First-principles data

According to DFT-HSE06, gold incorporated on the silicon sublattice in β-trisilicon tetranitride (charge +1, spin 1, about C1 symmetry, nucleus: N with 2 Si at 1.69 to 1.70 Å and 1 Au at 2.14 Å, 3.14 Å from the atom with the most spin) has an isotropic ¹⁴N hyperfine coupling a of 21.8 MHz, an axial ¹⁴N hyperfine coupling b (A∥ = a + 2b) of 9.82 MHz, a quadrupole coupling eQVzz/h of ¹⁴N of 4.00 MHz, a field-gradient asymmetry η of 0.84, a net spin on the atom (in its Voronoi cell) of 0.422 electrons and a net s spin on the atom (in its PAW sphere) of 0.020 electrons.